DFT results

BaCdO2 (001) surface [Pnma], film 17.9 angstroms in thickness by r2SCAN-L -> E_vac − E_VBM 5.20 eV